Simulation summary

r²SCAN run on Pd₄Au₃Ge (space group I4/mmm) finished: unscreened Drude plasma energy = 5.15 eV, unscreened plasma energy (minimum over polarisation directions) = 4.97 eV, quasi-static Q_LSPR (−ε1/ε2) at 633 nm = 0.39, total solar absorptance of an opaque surface = 35 %, light transmittance τv of a 10 nm layer = 27 %, hyperbolic bandwidth = 0.00 eV
r²SCAN run on Nb₄NiC₂ (space group Cmcm) finished: unscreened Drude plasma energy = 2.85 eV, unscreened plasma energy (minimum over polarisation directions) = 2.23 eV, ħω of the lowest plasmon = 20.88 eV, total solar absorptance of an opaque surface = 43 %, light transmittance τv of a 10 nm layer = 23 %, hyperbolic bandwidth = 0.00 eV
r²SCAN run on TiVCP (space group P-3m1) finished: unscreened Drude plasma energy = 2.87 eV, ħω of the lowest plasmon = 21.90 eV, total solar absorptance of an opaque surface = 44 %, light transmittance τv of a 10 nm layer = 25 %, hyperbolic bandwidth = 0.00 eV, interband ε2 averaged over 800–2500 nm = 43
r²SCAN run on HfMnSb2 (space group P-3m1) finished: unscreened Drude plasma energy = 4.41 eV, unscreened plasma energy (minimum over polarisation directions) = 4.29 eV, ħω of the lowest plasmon = 16.84 eV, total solar absorptance of an opaque surface = 50 %, light transmittance τv of a 10 nm layer = 30 %, hyperbolic bandwidth = 0.00 eV
r²SCAN run on Pd₅Au₄Al₄ (space group I4/m) finished: unscreened Drude plasma energy = 5.41 eV, unscreened plasma energy (minimum over polarisation directions) = 5.08 eV, ħω of the lowest plasmon = 15.84 eV, quasi-static Q_LSPR (−ε1/ε2) at 633 nm = 0.59, total solar absorptance of an opaque surface = 33 %, light transmittance τv of a 10 nm layer = 31 %
r²SCAN run on Zr₆InBi (space group Amm2) finished: unscreened Drude plasma energy = 2.66 eV, unscreened plasma energy (minimum over polarisation directions) = 2.31 eV, ħω of the lowest plasmon = 16.11 eV, total solar absorptance of an opaque surface = 43 %, light transmittance τv of a 10 nm layer = 21 %, hyperbolic bandwidth = 0.00 eV
r²SCAN run on Pd₆Au₅Te (space group Immm) finished: unscreened Drude plasma energy = 4.23 eV, unscreened plasma energy (minimum over polarisation directions) = 3.89 eV, quasi-static Q_LSPR (−ε1/ε2) at 633 nm = 0.39, total solar absorptance of an opaque surface = 37 %, light transmittance τv of a 10 nm layer = 28 %, hyperbolic bandwidth = 0.00 eV
r²SCAN run on SrScMg₂ (space group P4/mmm) finished: unscreened Drude plasma energy = 3.78 eV, unscreened plasma energy (minimum over polarisation directions) = 2.84 eV, ħω of the lowest plasmon = 10.24 eV, quasi-static Q_LSPR (−ε1/ε2) at 633 nm = 0.26, total solar absorptance of an opaque surface = 41 %, light transmittance τv of a 10 nm layer = 36 %